Simulation summary

When Ti₅FeCo₆ (Immm, no. 71) is calculated with DFT-r2SCAN, the largest atomic magnetic moment is 3.22 μB, the volume magnetization μ_0M is 0.68 T, the absolute spin polarisation at the Fermi level is 58 % and the magnetic energy difference ΔE = E_other − E_FM (lowest-energy other order) is 34 meV per magnetic atom. We ran r2SCAN+rVV10 on KBa₂O (Cmme, no. 67) (remark: the magnetic order is undecided) and found that its largest atomic magnetic moment is 0.04 μB, its volume magnetization μ_0M is 0.01 T and its absolute spin polarisation at the Fermi level is 13 %. When NaMnVO₄ (Pnma, no. 62) is calculated with r2SCAN+U, the largest atomic magnetic moment is 4.13 μB, the volume magnetization μ_0M is 0.00 T and the magnetic energy difference ΔE = E_other − E_FM (lowest-energy other order) is -5 meV per magnetic atom. We ran DFT-r2SCAN on Nb₆FeAl (Pm3̄, no. 200) and found that its largest atomic magnetic moment is 2.44 μB, its volume magnetization μ_0M is 0.00 T, its absolute spin polarisation at the Fermi level is 0.00 % and its magnetic energy difference ΔE = E_other − E_FM (lowest-energy other order) is -72 meV per magnetic atom.